Calculated properties

formula	space group	theory	mean hole mass [mₑ]
BiLiO<sub>2</sub>	Ibam	r²SCAN, averaged at 300 K	1.12